Calculations on 4H-Ag [P63/mmc] (-2% uniaxial strain along [0001]) with LDA yield an electronic density of states near the Fermi level (within about 0.2 eV) of 0.279 states/eV per atom and a Fermi-surface average of v_F of 13.48 10⁵ m/s.